Calculated properties

When TaCoIr₆ in Fm3̄m, no. 225 is calculated with r2SCAN, the bulk elastic modulus is 330 GPa.
We ran r2SCAN on YCuGe in P6₃/mmc, no. 194 (nonmagnetic calculation) and found that its bulk elastic modulus is 96 GPa.